According to DFT-LDA, Be3 Fe1 Pd2 [No. 123] has a volume per atom of 9.9 Å³ per atom.